Q: What does harmonic transition-state theory on RPBE//rev-vdW-DF2 give for the dissociation of adsorbed HCHO into adsorbed HCO and H on Cl-precovered Ir(111) (7.8 Cl atoms per nm²) (slab area 1.03 × 10⁻¹⁴ cm² per cell) (remark: the layer rearranges into a higher form than its reference, and a lower one may exist; the search may have missed a lower arrangement of the layer)?
A: The log10 of the reverse rate constant in s⁻¹ at 300 °C, per site at unit coverages is 5.5.

Q: What does harmonic transition-state theory on RPBE//rev-vdW-DF2 give for the reaction RuO(cymene)* → RuO* + cymene* on Ru(10-11) (cymene: p-cymene) (remark: the barrier may be far too high, as the path may not begin at the reactant's lowest pose)?
A: The log10 of the reverse rate constant in s⁻¹ at 300 °C, per site at unit coverages is 2.9.

Task: estimate the harmonic transition-state theory on optB88-vdW//rev-vdW-DF2 result for the dissociation of adsorbed SiH3Cl into adsorbed SiH3 and Cl on PF3-precovered Ni/Si-terminated NiSi(111) (2.6 PF3/nm²) (slab area 1.16 × 10⁻¹⁴ cm² per cell) (remark: the same calculation in rev-vdW-DF2 missed its lab check on clean surfaces' barriers).
Answer: log10 of the reverse rate constant in s⁻¹ at 300 °C, per site at unit coverages -5.0

Task: estimate the harmonic transition-state theory on rev-vdW-DF2 result for the reaction RuH2(PF3)4* → RuH2(PF3)3* + PF3* on Al/Ru-terminated RuAl(110) (remark: this method missed its lab check on barriers; only an estimate, as no saddle converged).
Answer: log10 of the reverse rate constant in s⁻¹ at 300 °C, per site at unit coverages -14.8 and log10 of the reaction probability per gas-surface collision at 300 °C 0.0

Q: What does harmonic transition-state theory on RPBE//rev-vdW-DF2 give for the reaction HCOOH* → CHOH* + O* on Mo(321) precovered with 5.4 I per nm² (1.11 nm² cell) (remark: the layer rearranges into a higher form than its reference, and a lower one may exist)?
A: The log10 of the reverse rate constant in s⁻¹ at 300 °C, per site at unit coverages is 3.2.

Q: What does harmonic transition-state theory on r²SCAN+rVV10//rev-vdW-DF2 give for the reaction I2* → 2 I* on Mo/Si-terminated tetragonal MoSi2(110) (remark: the same calculation in rev-vdW-DF2 missed its lab check on barriers; no saddle, as the path falls straight to the products; a reactant or product has no intact minimum)?
A: The log10 of the reverse rate constant in s⁻¹ at 300 °C, per site at unit coverages is -5.8.

Task: estimate the harmonic transition-state theory on rev-vdW-DF2 result for the reaction SiH2Cl2* → SiH2Cl* + Cl* on Ru/Si-terminated CsCl-type RuSi(110) with 3.1 PF3 per nm² preadsorbed (slab area 0.97 × 10⁻¹⁴ cm² per cell) (remark: this method missed its lab check on clean surfaces' barriers; the barrier may be too high, as the path starts above the reactants' lowest state).
Answer: log10 of the reverse rate constant in s⁻¹ at 300 °C, per site at unit coverages 6.3 and log₁₀ of the reaction probability per gas-surface collision at 300 °C, without blocking by the layer -0.8

Task: estimate the harmonic transition-state theory on RPBE//rev-vdW-DF2 result for the reaction SiH2Cl2* → SiH2Cl* + Cl* on Ni-terminated δ-Ni2Si(100) (axes b < a < c) precovered with 5.7 CO per nm² (slab area 1.05 × 10⁻¹⁴ cm² per cell) (remark: the layer rearranges into a higher form than its reference, and a lower one may exist; the barrier may be too high, as the path starts above the reactants' lowest state; the saddle has no imaginary mode on a rigid slab; the barrier may be too low, as DFT didn't follow the whole path).
Answer: log10 of the reverse rate constant in s⁻¹ at 300 °C, per site at unit coverages 3.0

Task: estimate the harmonic transition-state theory on optB88-vdW//rev-vdW-DF2 result for the AlH(CH3)2I* → AlH(CH3)2* + I* step on a θ-CuAl2(101) slab with mixed Al/Cu termination (remark: the same calculation in rev-vdW-DF2 missed its lab check on barriers; the barrier may be far too high, as the path may not begin at the reactant's lowest pose).
Answer: log10 of the reverse rate constant in s⁻¹ at 300 °C, per site at unit coverages 9.1

Q: What does harmonic transition-state theory on rev-vdW-DF2 give for the dissociation of adsorbed SiH3 into adsorbed SiH2 and adsorbed H on the Si-terminated (011) surface of IrSi (b < a < c setting) precovered with 15.3 Si per nm² (slab area 1.57 × 10⁻¹⁴ cm² per cell) (remark: this method missed its lab check on clean surfaces' barriers; the surface itself rearranges; the layer is metastable)?
A: The log10 of the reverse rate constant in s⁻¹ at 300 °C, per site at unit coverages is 1.1.

Q: What does harmonic transition-state theory on optB88-vdW//rev-vdW-DF2 give for the surface step RhCl(PF3)2* + Al* → Rh(PF3)2* + AlCl* on the (211) face of rhodium (remark: the same calculation in rev-vdW-DF2 missed its lab check on barriers; the barrier may be far too high, as the path may not begin at the reactant's lowest pose; the path may not begin at the reactant's pose; further bonds break past the saddle)?
A: The log10 of the reverse rate constant in s⁻¹ at 300 °C, per site at unit coverages is 0.9.

Q: What does harmonic transition-state theory on r²SCAN+rVV10//rev-vdW-DF2 give for the reaction Al(Cp)* → Al* + (Cp)* on Al-terminated NiAl(100) (remark: the same calculation in rev-vdW-DF2 missed its lab check on barriers; the barrier may be far too high, as the path may not begin at the reactant's lowest pose)?
A: The log10 of the reverse rate constant in s⁻¹ at 300 °C, per site at unit coverages is -2.0 and the log10 of the reaction probability per gas-surface collision at 300 °C is 0.0.

Task: estimate the harmonic transition-state theory on RPBE//rev-vdW-DF2 result for CH3C(CH3)CH3* dissociation to CH3C(CH2)CH3* + H* over Si-precovered, Si-terminated tetragonal WSi2(112) (14.5 adatoms/nm²) (slab area 1.24 × 10⁻¹⁴ cm² per cell) (remark: the surface itself rearranges; an adsorbed state may be short-lived; the layer rearranges into a lower form than its reference; the search may have missed a lower arrangement of the layer).
Answer: log10 of the reverse rate constant in s⁻¹ at 300 °C, per site at unit coverages -3.9